Computed values

* Al segregated at the Σ9 (221)[11̄0] symmetric tilt grain boundary in fcc Rh, substituting for Rh 1.7 Å from the boundary plane, one solute atom per 0.87 nm²: DFT-r2SCAN (remark: this method missed its lab check) ΔE_seg (bulk Rh substitutional reference, negative = exothermic segregation) 0.03 eV